BAlSb2 [R3m] was studied in LDA, where its bulk modulus equals 71 GPa.